First-principles data

- Ta$_3$NbC$_3$ in Cm: PBE density of states within about 0.4 eV of the Fermi level 0.317 states/eV per atom
- SnSi$_2$O$_6$ in C2/c: HSE06@PBE theoretical band gap 4.83 eV
- NbSiC$_2$ in P3m1: revPBE density of states within about 0.4 eV of the Fermi level 0.361 states/eV per atom
- TiS, thin film exposing the (10-10) face, thickness ~8 Å, Se replacing the outermost S atoms: PBE work function 4.03 eV
- In$_2$Ga$_3$AlN$_6$ in P3m1, carbon atom occupying a nitrogen lattice site (C$_{\mathrm{N}}$) (site 3 of 6), 1 out of 24: MACE-MPA-0 (machine-learned potential) substitution energy 2.18 eV
- SnO$_2$, thin film exposing the (001) face, thickness ~8 Å, Hf replacing the outermost Sn atoms: RPBE electron affinity 3.66 eV
- L12 ScIn$_3$: PBEsol energy of formation -0.37 eV per atom
- Si$_3$As$_3$N (0001) surface in P6$_3$/m, d$_{slab}$ = 9.6 Å: r2SCAN electron affinity 4.08 eV
- BiSb$_3$Se$_6$, free-standing 2D crystal: PBE theoretical band gap 0.59 eV
- D022 VPd$_3$ (100) surface in I4/mmm, d$_{slab}$ = 5.7 Å: WC surface energy 2.27 J/m²
- CsRbFCl (110) surface in P4mm, d$_{slab}$ = 9.5 Å: HSE03 theoretical smallest direct gap 5.606 eV
- ordered Hf$_{0.5}$Zr$_{0.5}$O$_2$ (110) surface in I4$_1$/a, d$_{slab}$ = 7.1 Å: PBE (remark: doubtful: it includes the strain energy of another functional's geometry) surface energy 0.99 J/m²
- Bi4S4ICl3 in Pm: r2SCAN+D3(BJ) mean electron mass 0.46 electron masses
- MgAg3, (111) film, about 9 Å thick: RPBE work function 3.90 eV
- ordered SnS$_{0.5}$Se$_{1.5}$ in Cm, free-standing 2D crystal, 3 ML: PBEsol+D3 (remark: doubtful) electron affinity 5.25 eV
- ordered W$_{0.25}$Mo$_{0.75}$S$_2$ in Pm, free-standing 2D crystal, 1-layer slab: PBE+D3(BJ) electron affinity 4.05 eV
- Hf$_2$SnS$_5$O, free-standing 2D crystal: GLLB-SC theoretical band gap 2.34 eV
- MoGeSi (010) surface in P2$_1$/m, d$_{slab}$ = 6.8 Å: PBE surface energy 1.92 J/m²
- MoSSe in P-3m1, free-standing 2D crystal, 2 ML: rev-vdW-DF2 electron affinity 4.80 eV
- CrB-type CaSi (001) surface, d$_{slab}$ = 9.7 Å: r2SCAN (remark: doubtful: it includes the strain energy of another functional's geometry) surface energy 0.80 J/m²
- Te, thin film exposing the (10-11) face, thickness ~10 Å, S replacing the outermost Te atoms: r2SCAN electron affinity 5.09 eV
- Mn$_2$Ru$_3$ (001) surface in Immm, d$_{slab}$ = 19.9 Å: PBE (remark: not the ground state) mean distance to the nearest neighbour 2.582 Å, distance between the film's outermost nuclei 18.32 Å, shortest distance between two atoms 2.529 Å
- YLuTaNbO8 in P2: MACE-MPA-0 (machine-learned potential) bulk modulus 126 GPa
- CoNiSi$_4$ in Fddd, neutral nickel monovacancy (V$_{\mathrm{Ni}}$), 24-atom simulation cell: PBE mean outward shift of the defect site's first shell of neighbours -0.095 Å, largest shift of a host atom 0.112 Å
- MnZn$_4$Se$_5$ (11-20) surface in R3m, d$_{slab}$ = 4.1 Å: AM05 ionization potential 5.25 eV
- TiH in Fm-3m, neutral titanium monovacancy (V$_{\mathrm{Ti}}$), 54-atom simulation cell: r2SCAN density of states within about 0.4 eV of the Fermi level 0.757 states/eV per atom
- TiZnGa$_2$ in P4/mmm, magnesium atom occupying a zinc lattice site (Mg$_{\mathrm{Zn}}$), 1 out of 8: MACE-MPA-0 (machine-learned potential) substitution energy 0.32 eV
- InGaSe2 in R3m, sheet, 3 layers: PBE+D3(BJ) cleavage energy 0.32 J/m²
- rock salt TiN: PBE lattice constant a 4.249 Å [experiment: a = 4.25 Å (B1)]
- BiSbSeTe$_2$ in R3m, free-standing 2D crystal, 3 ML: PBE+D3(BJ) (remark: doubtful) ionization potential 4.73 eV
- WMo$_3$SSe$_7$ in P3m1, iodine atom occupying a selenium lattice site (I$_{\mathrm{Se}}$) (site 1 of 7), 1 out of 21: PBE+D3(BJ) substitution energy 1.34 eV
- ordered Sb2Se0.25S0.25Te2.5 in P-1: PET-OMAD-S+D3(BJ) (machine-learned potential) shear modulus (Hill average) 22.42 GPa, Young's modulus (Hill average) 58.43 GPa, highest zone-centre vibration of the computed cell 172.9 cm⁻¹, energy of mixing from Sb4SeTe5 and Sb4STe5 in the C2/m structure 0.479 meV/atom, Poisson's ratio (Hill average) 0.303